r2SCAN with HSE06 band edges run on strontium titanate in P4mm, O vacancy, 1b (0.5 0.5 0.02), allowed μi giving the lowest defect E_form (remark: further charges may be stable; By its imaginary polar vibration the perfect crystal would distort at 0 K, and these numbers are for the undistorted form) finished: formation energy E_f of the defect with charge +2 for a Fermi level at the top of the valence band = -6.32 eV, formation energy E_f of the defect with charge +1 for a Fermi level at the top of the valence band = -2.96 eV, formation energy E_f of the defect with charge 0 for a Fermi level at the top of the valence band = 0.39 eV
r2SCAN+rVV10 with HSE06 band edges run on CsNaTe in P4/nmm, Te vacancy, under the most favorable growth conditions for the defect (remark: further charges may be stable) finished: formation energy E_f of the defect with charge +2 for a Fermi level at the top of the valence band = -2.54 eV, formation energy E_f of the defect with charge +1 for a Fermi level at the top of the valence band = -1.51 eV, formation energy E_f of the defect with charge 0 for a Fermi level at the top of the valence band = 0.61 eV